{"formula": "Cr2P5O16", "sg": "P2/c, monoclinic", "xc": "r2SCAN+U", "calculated direct gap E_g^dir [eV]": 0.20}
{"formula": "Na3Cr3USe8", "sg": "R-3m, rhombohedral", "xc": "DFT-HSE06", "calculated direct gap E_g^dir [eV]": 1.55}